Computed values

DD-PBE0 on HSE06 geometries gives Cr on Ti's site in rutile TiO2 [P42/mnm] (charge -1, spin 3/2, about D2h symmetry, nucleus: Ti with 6 O at 1.93 to 2.02 Å, 3.54 Å from the atom with the most spin, mean of 4 alike) (remark: not checked against measurements) a ⁴⁷Ti QCC of -15.0 MHz.